{"formula": "gas-phase ligand-exchange reaction SiBr4 + BCl3 → SiBr3Cl + BBrCl2", "xc": "PW6B95-D3(BJ)//ωB97X-D3(BJ)", "remark": "not checked against measurements", "reaction enthalpy at 298 K [kJ/mol]": 6.9}